Computed values

At the rev-vdW-DF2 level, N(CH<sub>3</sub>)<sub>2</sub>* on Si-terminated C54-TiSi<sub>2</sub>(111) shows a shortest bond from adsorbate N to surface Si of 1.81 Å, a shortest bond from adsorbate N to surface Ti of 2.38 Å, a C-H bond length within the adsorbate of 1.10 Å and a C-N bond length within the adsorbate of 1.48 Å.

At the rev-vdW-DF2 level, SiI<sub>3</sub>OCH(CH<sub>2</sub>N(CH<sub>3</sub>)<sub>2</sub>)(CH<sub>3</sub>) adsorbed on Si-terminated NiSi<sub>2</sub>(111) shows a shortest bond from adsorbate N to surface Si of 2.17 Å, a C-C bond length within the adsorbate of 1.52 Å, a longest C-N bond length within the adsorbate of 1.50 Å, a C-O bond length within the adsorbate of 1.45 Å, a O-Si bond length within the adsorbate of 1.63 Å and a longest Si-I bond length within the adsorbate of 2.47 Å.

According to rev-vdW-DF2, adsorbed CH<sub>3</sub>CH<sub>2</sub>CH<sub>2</sub>N(CH<sub>3</sub>)CH<sub>3</sub> on Ni/Si-terminated NiSi(111) has a shortest bond from adsorbate N to surface Si of 2.08 Å, a longest C-C bond length within the adsorbate of 1.53 Å and a longest C-N bond length within the adsorbate of 1.51 Å.

According to r²SCAN+rVV10, atomic N adsorbed on Si(100)-(2×1), with one F on each dimer atom (coverage 0.85 per nm²) (remark: the gap nearly closes, so it's sensitive to the cell and method; a bond of the surface opens) has a shortest bond from adsorbate N to surface Si of 1.65 Å.

At the rev-vdW-DF2 level, the CH<sub>3</sub>C(CH<sub>3</sub>)N adsorbate on the Si termination of hexagonal MoSi<sub>2</sub>(10-11) shows a shortest bond from adsorbate N to surface Si of 1.82 Å, a shortest bond from adsorbate N to surface Mo of 2.23 Å, a C-C bond length within the adsorbate of 1.50 Å and a C-N bond length within the adsorbate of 1.30 Å.

According to rev-vdW-DF2, NO adsorbed on O-precovered (2.7 nm⁻²) Si-terminated CoSi<sub>2</sub>(111) (supercell area of 1.12 nm²) (remark: the surface itself rearranges) has a shortest bond from adsorbate N to surface Si of 1.84 Å, a shortest bond from adsorbate N to surface Co of 1.98 Å, a shortest bond from adsorbate O to surface Si of 1.76 Å and a N-O bond length within the adsorbate of 1.46 Å.

According to rev-vdW-DF2, SiClN(CH<sub>3</sub>)<sub>2</sub> adsorbed on Si-terminated PtSi(011) (axes b < a < c) has a shortest bond from adsorbate N to surface Si of 1.94 Å, a shortest bond from adsorbate Si to surface Si of 2.32 Å, a shortest bond from adsorbate Si to surface Pt of 2.37 Å, a C-N bond length within the adsorbate of 1.49 Å, a N-Si bond length within the adsorbate of 1.92 Å and a Si-Cl bond length within the adsorbate of 2.07 Å.

According to rev-vdW-DF2, SiCl2N(CH3)2 adsorbed on Si-terminated MnP-type RhSi(011) (axes b < a < c) has a shortest bond from adsorbate N to surface Si of 1.95 Å, a shortest bond from adsorbate Si to surface Rh of 2.29 Å, a shortest bond from adsorbate Si to surface Si of 2.76 Å, a C-N bond length within the adsorbate of 1.49 Å, a N-Si bond length within the adsorbate of 1.91 Å and a longest Si-Cl bond length within the adsorbate of 2.11 Å.